Compound  Space group  Case  Method  Remark  Result
ordered Hf0.5Zr0.5O2  #7  Ag_Hf, polar orthorhombic phase, Hf and Zr in alternate (001) planes, charge -2, spin 1/2, about C1 symmetry, nucleus: O with 2 Zr at 2.11 to 2.29 Å and 2 Hf at 2.15 to 2.24 Å, 4.5 Å from the atom with the most spin  PBEsol on HSE06 geometries  -  isotropic ¹⁷O hyperfine constant A_iso -3.81 MHz; ¹⁷O dipolar hyperfine coupling T (A∥ = a_iso + 2T) -2.47 MHz; oxygen-17 quadrupole coupling constant (QCC) -1.45 MHz; local spin population from Voronoi analysis 0.015 electrons
ZrSi2  Cmcm  free-standing 1.91 nm thick (110) film, 32 atomic layers, both faces Si-terminated and cut 0.37 Å above the next Si layer, 300 K, current along [001]  PBEsol + non-self-consistent spin-orbit coupling on rescaled r²SCAN geometries  not checked against measurements  ballistic conductance per unit width at E − EF = -0.2 eV 5.18 G₀/nm; ballistic conductance per unit width at E − EF = -0.1 eV 5.49 G₀/nm; ballistic conductance per unit width at E − EF = +0.1 eV 5.73 G₀/nm; ballistic conductance per unit width at E − EF = +0.2 eV 6.05 G₀/nm
pristine ruthenium (0001) substrate  -  C atom (bonded to 3 H and N; one of 3 alike) of intact adsorbed AlH3(NMe3), coverage 0.99 per nm²  r²SCAN ΔSCF on r²SCAN+rVV10 geometries  its lab check passed, but had no case like this; the hole is probably overscreened in this small cell; a charge-transfer final state, so the main line may lie higher  C 1s core-level binding energy (CLBE, Fermi-level reference, aligned to one measured peak) 287.59 eV
thermal atomic layer deposition of Ni on Ni(111) using Ni(iPr-dad)2 followed by O2 and then H2  -  doses: 10 Pa for 2 s then 100 Pa for 10 s then 100 Pa for 10 s, with 5 s purges, iPr-dad: 1,4-diisopropyl-1,4-diazabutadiene  a mean-field microkinetic model on rev-vdW-DF2 (worse than guessing on published processes)  this model missed its lab check; may miss an oxide, with no Hubbard U; the model has no sink for the precursor's carbon, so any that stays limits growth; self-limited growth  net Ni growth per cycle at 300 °C 1.2 atoms/nm²; net Ni growth per cycle at 400 °C 1.1 atoms/nm²
amorphous oxide of Ga and Zn in the atomic ratio 1:5  -  Zn atom (neighbours O at 1.92, 1.97 and 1.98 Å; H at 1.66 Å; nearest metal Zn at 2.52 Å; 1.66 Å from the defect) at interstitial H (charge -1; as H on metal; nearest metals Zn at 1.7 Å, Zn at 1.7 Å, Ga at 2.9 Å, Zn at 3.2 Å and Zn at 3.2 Å)  r²SCAN ΔSCF  not checked against measurements; a learned potential made the glass; usually not the lowest form at this charge; without the cell's charged background, about 0.2 eV higher per unit of positive charge  XPS chemical shift ΔEb of the Zn 2p level relative to its mean in the defect-free film -0.31 eV
β-Si3N4  -  O_N–Al_Si pair, on the N site with 3 Si neighbours at a mean 1.73 Å, net spin 1 μB at charge -1 and 0 μB at charge -2  r²SCAN + one-dimensional multiphonon theory with HSE06 coupling  one charge is never the lowest (negative U); the pair isn't bound at some charges; such values missed their lab check badly, and real capture can be far faster  electron capture cross section by direct multiphonon emission at 300 K for the defect in charge state -1 1.4e-18 cm²
amorphous oxide of In and Ga in the atomic ratio 1:2  -  O atom (bonded to 3 In and 1 Ga; 3.05 Å from the defect) at an O vacancy holding one H (charge -1; as H on metal; the missing O was bonded to 2 In and 1 Ga; nearest metals In at 1.9 Å, In at 1.9 Å, Ga at 1.9 Å, In at 3.3 Å and Ga at 3.5 Å)  r2SCAN  not checked against measurements; a learned potential made the glass; metals trap two of the electrons, and in HSE06 such forms are almost never as stable as charge +1; without the cell's charged background, about 0.2 eV higher per unit of positive charge; with the core hole its sign may differ  O 1s XPS binding energy shift (initial-state approximation) referenced to the mean of all O sites in the defect-free film 0.27 eV; O 1s binding energy shift without final-state effects, relative to the same atom in the absence of the defect 0.05 eV
the reaction Ti(N(CH3)2)2Cl2* → Ti(N(CH3)2)Cl2* + N(CH3)2* on Al-terminated γ-TiAl(110) precovered with 6.6 H per nm²  -  1.37 nm² cell  RPBE//rev-vdW-DF2  counts from the reactant's rearranged layer  apparent activation barrier, referenced to the gas-phase reactant 0.05 eV; transition-state destabilisation relative to the clean surface, both energies referenced to the gas (positive = less stable) -0.08 eV